Calculated properties

amorphous TiO2 with 4.1×10¹⁴ OH/cm², reaction Ru(tmm)(CO)3 → Ru(tmm)(CO)2* + CO (Ru(tmm)(CO)3 = tricarbonyl(trimethylenemethane)ruthenium) at a full inhibitor layer of pyridine (bound by pyridine + H* → C5H6N*; 1.4 per nm²), 1.46 nm² supercell; r²SCAN+rVV10 (remark: not checked against measurements; one patch of a glass that a learned potential made; the reference layer relaxed to a lower form; the separated products may be too high); reaction energy (from the separated reactants to the separated products): 0.61 eV
low-density a-InGaZnO4 (ρ = 4.75 g/cm³), nearest metal to an H on metal at an O vacancy holding one H (charge +1); HSE06 on r²SCAN geometries (remark: such values missed their lab check; a learned potential made the glass; some sites include a lasting rearrangement of the glass); size of the quadrupole coupling C_Q of ⁷¹Ga (mean over 12 sites where that is Ga): 17.3 MHz; size of the quadrupole coupling C_Q of ⁷¹Ga (lowest of 12 sites where that is Ga): 8.3 MHz; size of the quadrupole coupling C_Q of ⁷¹Ga (highest of 12 sites where that is Ga): 23.0 MHz; scatter (1σ) of the size of the quadrupole coupling C_Q of ⁷¹Ga (over 12 sites where that is Ga): 4.4 MHz
In-Ga-Zn oxide (amorphous, 3:1:1 metal atomic ratio), Ga atom (bonded to 4 O; 3.14 Å from the defect) at an O vacancy holding one H (charge +1; as H on metal; the missing O was bonded to 2 In and 2 Zn; nearest metals Zn at 1.8 Å, In at 2.2 Å, Zn at 2.6 Å, In at 3.1 Å and Ga at 3.1 Å); r²SCAN (remark: not checked against measurements; a learned potential made the glass; without the cell's charged background, about 0.2 eV higher per unit of positive charge; with the core hole its sign may differ); initial-state Ga 1s binding-energy shift (relative to its element's mean in the defect-free film): 0.07 eV; initial-state Ga 1s binding-energy shift (relative to the same atom without the defect): -0.07 eV
the gas-phase dissociative ionization e⁻ + ZrF2(NH2) → ZrF(NH2) + F⁺ + 2 e⁻; PBE0-D3(BJ)//ωB97X-D3(BJ) (remark: not checked against measurements; a ground state's spin is unsure); thermochemical threshold energy at 0 K: 24.30 eV
InMe3 adsorbed on Si(111), with one CH3 on each top Si atom, associative (non-dissociative) adsorption at 0.87 nm⁻²; RPBE-D3//r²SCAN+rVV10 (remark: not checked against measurements); adsorption energy (negative if bound): -0.42 eV
NiSi(010) (clean surface, Pnma indexing, b = shortest axis), surface Si atom (bonded to 4 Ni and Si, and to C of the adsorbate; 0.1 Å above the adsorbate-free surface's top heavy atom) beside intact adsorbed CF, at a coverage of 0.89/nm²; PBEsol ΔSCF on r²SCAN+rVV10 geometries (remark: its lab check passed, but had no case like this; the thin slab distorts; the surface is metastable, as it has a lower form; a bond of the surface opens); core-level Si 2p3/2 binding energy (from the Fermi level, calibrated to one measured line): 99.43 eV; core-level Si 2p3/2 binding-energy shift (relative to the substrate's own line): -0.33 eV
clean (111) surface of iridium, surface Ir atom (bonded to H and 9 Ir, and to B of the adsorbate; 0.1 Å above the adsorbate-free surface's top heavy atom; one of 3 alike) beside intact adsorbed BH3, at a coverage of 0.98/nm²; PBEsol ΔSCF on r²SCAN+rVV10 geometries (remark: its lab check passed, but had no case like this; at best metastable, as a reacted form is lower); core-level Ir 4f7/2 binding energy (from the Fermi level, calibrated to one measured line): 60.65 eV; core-level Ir 4f7/2 binding-energy shift (relative to the substrate's own line): -0.15 eV
undercoordinated C site (three Si neighbors, one dangling bond) to which H has been added near the boundary between SiO2 and the polar planes of 4H-SiC, 4H-SiC(000-1) C-face/SiO2, interface no. 2, 0.9 Å on the semiconductor side; HSE (remark: one site in one model); net spin moment (charge state 0): 0.00 μB
gas-phase electron-impact dissociative ionization RhClBr + e⁻ → Cl⁺ + RhBr + 2e⁻; r²SCAN-D4//ωB97X-D3(BJ) (remark: not checked against measurements); thermochemical threshold energy at 0 K: 16.44 eV
Ru(0001) with one hcp-bound O atom per four top-layer Ru atoms (2×2 periodicity), F atom (in C4F5; bonded to C; F-C 1.31 Å) of reacted hexafluorobutadiene (split into F (on Ru) and C4F5 (on O and Ru)), at a coverage of 0.99/nm²; r²SCAN on r²SCAN+rVV10 geometries (remark: other products may be lower); Bader charge of F (ground state): -0.63 e; Bader charge of F (with the core hole, counting its charge): 0.04 e; adsorbate's gain of Bader electrons with the core hole (which overstates the charge transfer): 0.78
Pbcn-phase HfO2 with Ce substituting 6.25% of the cations, in-plane lattice fixed to the polar phase's (001) plane at +2% biaxial strain, most stable orientation of this phase, one Hf30Ce2O64 special quasirandom structure; r²SCAN+rVV10; mean Bader charge of Ce: 2.44 e; mean Bader charge of Hf: 2.75 e; mean Bader charge of O: -1.36 e
WO3 in P2_1/c, interstitial hydrogen atom; HSE (remark: a lower state may be missing; a less sure level; the host's gap is unsure); transition level above valence band (+1/0): 2.94 eV; transition level below conduction band (+1/0): 0.17 eV
Mg_Mo defect 1.1 Å beneath the Si-terminated surface of tetragonal MoSi2(112), Mg displaced from the lattice site after relaxation; rev-vdW-DF2 (remark: this method missed its lab check on pure metals); substitution energy (Mg taken from solid Mg, Mo returned to solid Mo): 2.21 eV; segregation energy (from the like site 5.0 Å deep, negative if this site is favored): -0.62 eV
conversion of H3PO4 and GeH2(OH)(SiH3) to H2O and P(O)(OH)2(OGeH2SiH3) in an aqueous medium, undissociated solutes at 1 mol L⁻¹ in pure water, no explicit solvent molecules; ωB97M-V/SMD//B3LYP-D4 (remark: checked against only a few measurements); Gibbs energy of reaction at 25 °C: -13.9 kJ/mol; electronic energy of reaction: -33.5 kJ/mol
Ca–Te pair (neutral atoms, isolated), lowest state identified, spin-unrestricted SCF; scalar-relativistic r²SCAN; expectation value of S² (0.25 Å apart): 2.01; expectation value of S² (0.3 Å apart): 2.02; expectation value of S² (0.35 Å apart): 2.01; expectation value of S² (0.4 Å apart): 0.00; expectation value of S² (0.45 Å apart): 0.00; expectation value of S² (0.5 Å apart): 2.01
cation-deficient wurtzite Zn0.67Mg0.33O with 6.25% of cation sites vacant to compensate Ga on 12.5% of cation sites, stress-free, Zn23Mg16Ga6O48 SQS supercell, one configuration; LDA (remark: not checked against measurements); lattice constant a: 3.217 Å; lattice constant c: 5.040 Å